Simulation summary

BaSrRhGe in R3m was studied in PBEsol, where its DOS within ~0.4 eV of E$_{F}$ equals 0.918 states/eV per atom.
Zn substituting for Al (site 3 of 3) in Ca2Ag4Al5 in Fmmm (1 in 15) was studied in r2SCAN, where its DOS within ~0.4 eV of E$_{F}$ equals 0.301 states/eV per atom.
Within HSE12, SrPd$_{2}$Bi in R$\bar{3}$m (remark: doubtful) is found to have a DOS within ~0.4 eV of E$_{F}$ of 0.330 states/eV per atom.
Within HSE06, ruthenium(III) bromide in P6$_{3}$/mcm (remark: doubtful: the run may have ended in a false, metastable or unconverged electronic or spin state) is found to have a DOS within ~0.4 eV of E$_{F}$ of 0.421 states/eV per atom.
Zn substituting for Al (next to 3 Ir, 2 Ni and 3 Rh) in IrRhNiAl3 in P3m1 (1 in 18) was studied in r2SCAN, where its DOS within ~0.4 eV of E$_{F}$ equals 0.471 states/eV per atom.
Within HSE03, a neutral missing Sn atom (V$_{\mathrm{Sn}}$) (site 2 of 4) in ordered Sn$_{0.25}$Ge$_{0.6875}$Si$_{0.0625}$ in P3m1 (48-atom cell) is found to have a DOS within ~0.4 eV of E$_{F}$ of 0.132 states/eV per atom.
CrRu$_{2}$Co in P4/mmm was studied in r2SCAN (remark: doubtful), where its DOS within ~0.4 eV of E$_{F}$ equals 0.985 states/eV per atom, its spin polarisation in the vicinity of the Fermi level equals -16.53 % and its largest single-site spin moment (m$_{max}$) equals 2.681 μ_B.
Within r2SCAN, a N atom occupying an As lattice site (N$_{\mathrm{As}}$) in ordered InAs$_{0.5}$Sb$_{0.5}$ in P4/nmm (1 in 8) is found to have a DOS within ~0.4 eV of E$_{F}$ of 0.329 states/eV per atom.
LaZnGa3 in I4mm was studied in HSE06, where its DOS within ~0.4 eV of E$_{F}$ equals 0.214 states/eV per atom.
Within HSE06, Ni$_{5}$GeSi in P4/mmm is found to have a DOS within ~0.4 eV of E$_{F}$ of 0.192 states/eV per atom.
Within r2SCAN, TaPd in P4/nmm is found to have a DOS within ~0.4 eV of E$_{F}$ of 0.564 states/eV per atom.
Within SCAN, TaVMn$_{2}$Ir$_{2}$Al$_{2}$ in P$\bar{4}$m2 is found to have a DOS within ~0.4 eV of E$_{F}$ of 0.133 states/eV per atom.
Within PBEsol, Ba2SrPd in Immm is found to have a DOS within ~0.4 eV of E$_{F}$ of 0.750 states/eV per atom.
Within optB86b-vdW, substitutional Ag (Ag$_{\mathrm{W}}$) (14-fold site) in tungsten in Pm$\bar{3}$n (6.25% Ag) is found to have a DOS within ~0.4 eV of E$_{F}$ of 0.533 states/eV per atom.
An In atom occupying a Zr lattice site (In$_{\mathrm{Zr}}$) in B1 zirconium nitride (1 in 16) was studied in r2SCAN, where its DOS within ~0.4 eV of E$_{F}$ equals 0.295 states/eV per atom.
Fe$_{3}$Pt$_{4}$PdNi$_{4}$ in Pm was studied in PBEsol, where its DOS within ~0.4 eV of E$_{F}$ equals 0.968 states/eV per atom, its spin polarisation in the vicinity of the Fermi level equals -52.31 % and its largest single-site spin moment (m$_{max}$) equals 3.118 μ_B.